Computed values

At the r2SCAN level, the (100) facet of YPt3As [I4mm] (10.0 Å thick film) shows a workfunction of 4.0 eV.

At the HSE06 level, a neutral Si monovacancy (V_Si) in Hf2TiSi2 [P4/mbm] (30-atom simulation cell, with respect to the elemental phases) (remark: doubtful: it includes the strain energy of another functional's geometry) shows an E_f of 3.8 eV.